Simulation summary

PbTiBr6, sheet
functional: HSE06
ionization energy: 7.16 eV

Sb2Te3, sheet
functional: PBE
ionization energy: 5.02 eV

SnCrTe3, sheet
functional: PW91
ionization energy: 4.94 eV

HfSeTe, sheet, +2.4% biaxial strain in its plane
functional: RPBE
ionization energy: 4.93 eV

TiMo3S6Se2, sheet, in-plane ε_xx = ε_yy = +3%
functional: MS2
remark: doubtful
ionization energy: 6.05 eV

SnSe, sheet
functional: PBEsol
ionization energy: 4.20 eV

Sn2Ge2SSe3, sheet, in-plane ε_xx = ε_yy = +0.5%
functional: HSEsol
remark: doubtful
ionization energy: 4.56 eV

ordered Hf0.5Zr0.5S2, sheet
functional: PBE
ionization energy: 6.58 eV

Sc2Te3, sheet
functional: PBEsol
ionization energy: 5.21 eV

SnPtSe2S2, sheet, in-plane ε_xx = ε_yy = +1.5%
functional: PBE
ionization energy: 5.55 eV

ordered WSe1.5S0.5, sheet, in-plane ε_xx = ε_yy = -1%
functional: HSE06@PBE
ionization energy: 5.34 eV

PbSnI6, sheet, in-plane ε_xx = ε_yy = +4.8%
functional: HSE06+D3(BJ)
ionization energy: 6.97 eV

SnO, sheet
functional: r²SCAN
ionization energy: 5.69 eV

GeP, sheet
functional: PBE0@PBE
ionization energy: 6.22 eV

WS2, sheet
functional: PBE0@PBE
ionization energy: 6.28 eV

TlGaSSe, sheet
functional: HSE06@PBE
remark: doubtful
ionization energy: 6.07 eV